Computed values

At the LDA on r2SCAN+rVV10 geometries level, a freestanding (001)-oriented ZrO₂ thin film 6 cation layers thick, cut from the ferroelectric orthorhombic Pca2_1 phase (polar axis c, 1×2 cell, with 2 × (OH⁻ added on the positive face and H⁺ added on the negative face), doped with 2 Lu for Zr and 1 O vacancy per 53 Å² cell, dopants in the outermost cation layer at the polarization's positive face) (remark: not checked against measurements; sensitive to the arrangement of H) shows a change in vacuum-level offset upon doping (positive-polarization face minus negative-polarization face) of 0.51 eV. At the LDA on r2SCAN+rVV10 geometries level, a freestanding (111)-oriented ZrO₂ thin film 6 cation layers thick, cut from the ferroelectric orthorhombic Pca2_1 phase (polar axis c, 1×2 cell, with 2 × (OH⁻ added on the positive face and H⁺ added on the negative face), doped with 2 Al for Zr and 1 O vacancy per 92 Å² cell, dopants in the outermost cation layer at the polarization's positive face) (remark: not checked against measurements; includes a lasting rearrangement of the host; sensitive to the arrangement of H) shows a change in vacuum-level offset upon doping (positive-polarization face minus negative-polarization face) of 0.07 eV. According to PBEsol on r2SCAN+rVV10 geometries, an m-ZrO₂ (1̄11) slab in vacuum (P21/c, 6 cation layers) (with 2 H2O taken up on each face, doped with 2 Gd for Zr and 1 O vacancy per 44 Å² cell, dopants in the second cation layer) (remark: not checked against measurements; sensitive to the arrangement of H) has a doping-induced shift of the dopant-side vacuum level relative to the far-side vacuum level of -0.40 eV. According to r2SCAN on r2SCAN+rVV10 geometries, a free-standing (001) film of 6 cation layers cut from monoclinic (P21/c) Hf0.5Zr0.5O2 (Hf and Zr in alternate planes, 2×1 cell, bare, doped with 2 Sm for Hf and 1 O vacancy per 53 Å² cell, dopants in the middle layers) (remark: not checked against measurements; includes a rearrangement of a face; its sign can depend on which middle layer the dopants took) has a vacuum-level offset relative to its undoped value (high-E_vac face minus low-E_vac face, labelled prior to doping) of -0.58 eV. At the LDA on r2SCAN+rVV10 geometries level, a vacuum-separated HfO₂ (101) slab containing 6 cation planes and constructed from the tetragonal structure (space group P42/nmc) (indexed on a 3.6 × 3.6 × 5.2 Å cell, with 2 H2O taken up on each face, doped with 1 Si for Hf per 45 Å² cell, dopants in the outermost cation layer at the face with the lower vacuum level before doping) (remark: not checked against measurements; includes the doped film's leaving its phase; sensitive to the arrangement of H) shows a vacuum-level offset relative to its undoped value (high-E_vac face minus low-E_vac face, labelled prior to doping) of 1.51 eV. At the PBEsol on r2SCAN+rVV10 geometries level, a free-standing (111) film of 6 cation layers cut from polar orthorhombic (Pca21) HfO2 (polar axis c, with 1 × (OH⁻ added on the positive face and H⁺ added on the negative face), doped with 2 Y for Hf and 1 O vacancy per 45 Å² cell, dopants in the outermost cation layer at the polarization's positive face) (remark: not checked against measurements; includes a lasting rearrangement of the host; sensitive to the arrangement of H) shows a change in vacuum-level offset upon doping (positive-polarization face minus negative-polarization face) of -0.91 eV. According to r2SCAN on r2SCAN+rVV10 geometries, a freestanding (001)-oriented ZrO₂ thin film 6 cation layers thick, cut from the ferroelectric orthorhombic Pca2_1 phase (polar axis c, 1×2 cell, with 2 × (OH⁻ added on the positive face and H⁺ added on the negative face), doped with 1 Nb for Zr and 1 N for O per 53 Å² cell, dopants in the outermost cation layer at the polarization's negative face) (remark: not checked against measurements; sensitive to the arrangement of H) has a change in vacuum-level offset upon doping (positive-polarization face minus negative-polarization face) of -1.07 eV. At the r2SCAN on r2SCAN+rVV10 geometries level, a freestanding (0001)-oriented film of wurtzite ZnO (P63mc, 7 cation layers thick) (2×2 cell, with 2 × (OH⁻ added on the positive face and H⁺ added on the negative face), doped with 1 Mg for Zn per 36 Å² cell, dopants in the middle layers) (remark: not checked against measurements; sensitive to the arrangement of H; its sign can depend on which middle layer the dopants took) shows a change in vacuum-level offset upon doping (positive-polarization face minus negative-polarization face) of 0.02 eV. At the PBEsol on r2SCAN+rVV10 geometries level, a freestanding (100)-oriented Hf₀.₅Zr₀.₅O₂ thin film 6 cation layers thick, cut from the ferroelectric orthorhombic Pca2_1 phase (polar axis c, Hf and Zr in alternate planes, 1×2 cell, bare, doped with 2 In for Hf and 1 O vacancy per 51 Å² cell, dopants in the middle layers) (remark: not checked against measurements; the doped film is only metastable; includes a rearrangement of a face; its sign can depend on which middle layer the dopants took) shows a vacuum-level offset relative to its undoped value (high-E_vac face minus low-E_vac face, labelled prior to doping) of -0.33 eV. At the PBEsol on r2SCAN+rVV10 geometries level, an m-Hf₀.₅Zr₀.₅O₂ (001) slab in vacuum (P21/c, 6 cation layers) (Hf and Zr in alternate planes, 2×1 cell, bare, doped with 2 Ga for Hf and 1 O vacancy per 53 Å² cell, dopants in the middle layers) (remark: not checked against measurements; the doped film is only metastable; its sign can depend on which middle layer the dopants took) shows a vacuum-level offset relative to its undoped value (high-E_vac face minus low-E_vac face, labelled prior to doping) of -0.21 eV. At the r2SCAN+rVV10 level, a free-standing (101) film of 6 cation layers cut from tetragonal (P42/nmc) HfO2 (indexed on a 3.6 × 3.6 × 5.2 Å cell, with 2 H2O taken up on each face, doped with 1 Al for Hf and 1 interstitial H per 45 Å² cell, dopants in the second cation layer at the face with the lower vacuum level before doping) (remark: not checked against measurements; the doped film is only metastable; sensitive to the arrangement of H) shows a vacuum-level offset relative to its undoped value (high-E_vac face minus low-E_vac face, labelled prior to doping) of -0.15 eV. At the r2SCAN on r2SCAN+rVV10 geometries level, a free-standing (001) film of 6 cation layers cut from polar orthorhombic (Pca21) ZrO2 (polar axis c, 1×2 cell, with 2 × (OH⁻ added on the positive face and H⁺ added on the negative face), doped with 1 Y for Zr and 1 interstitial H per 53 Å² cell, dopants in the outermost cation layer at the polarization's positive face) (remark: not checked against measurements; includes a lasting rearrangement of the host; sensitive to the arrangement of H) shows a change in vacuum-level offset upon doping (positive-polarization face minus negative-polarization face) of -0.49 eV. At the PBEsol on r2SCAN+rVV10 geometries level, a free-standing (001) film of 6 cation layers cut from polar orthorhombic (Pca21) ZrO2 (polar axis c, 1×2 cell, with 2 × (OH⁻ added on the positive face and H⁺ added on the negative face), doped with 1 La for Zr and 1 interstitial H per 53 Å² cell, dopants in the outermost cation layer at the polarization's negative face) (remark: not checked against measurements; sensitive to the arrangement of H) shows a change in vacuum-level offset upon doping (positive-polarization face minus negative-polarization face) of 0.36 eV. At the LDA on r2SCAN+rVV10 geometries level, an m-Hf₀.₅Zr₀.₅O₂ (001) slab in vacuum (P21/c, 6 cation layers) (Hf and Zr in alternate planes, 2×1 cell, bare, doped with 2 Dy for Hf and 1 O vacancy per 53 Å² cell, dopants in the middle layers) (remark: not checked against measurements; its sign can depend on which middle layer the dopants took) shows a vacuum-level offset relative to its undoped value (high-E_vac face minus low-E_vac face, labelled prior to doping) of -0.57 eV. According to r2SCAN on r2SCAN+rVV10 geometries, a freestanding (111)-oriented ZrO₂ thin film 6 cation layers thick, cut from the ferroelectric orthorhombic Pca2_1 phase (polar axis c, with 1 × (OH⁻ added on the positive face and H⁺ added on the negative face), doped with 1 Sr for Zr and 1 O vacancy per 46 Å² cell, dopants in the outermost cation layer at the polarization's negative face) (remark: not checked against measurements; includes a lasting rearrangement of the host; sensitive to the arrangement of H) has a change in vacuum-level offset upon doping (positive-polarization face minus negative-polarization face) of 0.78 eV.